Calculations on a Re-on-Sc substitution in rock-salt scandium mononitride (1 in 16) with GGA-PBEsol yield a substitutional energy of 3.91 eV.
Calculations on BiGaSnTe (R3m) with r2SCAN meta-GGA (remark: doubtful: it includes the strain energy of another functional's geometry) yield a heat of formation of -0.15 eV/atom.
Calculations on Ge2Sn3 (Imm2) with r2SCAN meta-GGA yield a heat of formation of 0.05 eV/atom.
With GGA-PBEsol, we obtain for the (11-20) surface of BaIrPdO6 (P312) (10.5 Å film) a net magnetic moment μ of 0.02 μB/atom.
With HSE06 hybrid DFT, we obtain for GeMgP4SiZn (I-4) a mean atomic volume of 20.5 A^3/atom.
Calculations on BPt4Sr (P6/mmm) with r2SCAN meta-GGA yield a density of states within about 0.4 eV of the Fermi energy of 0.483 states/eV per atom.
Calculations on the (100) surface of SrGeOSe2 (P212121) (7.0 Å film) with BEEF-vdW (remark: doubtful: it includes the strain energy of another functional's geometry) yield a surface energy γ of 0.48 J m⁻².
With r2SCAN meta-GGA, we obtain for a neutral Se-on-S antisite (site 1 of 2) in Y4AgSeS2 (P2/m) (32-atom cell) a mean radial displacement of the defect's first coordination shell (positive outward) of 0.070 Å and a maximum change in position of a host atom of 0.080 Å.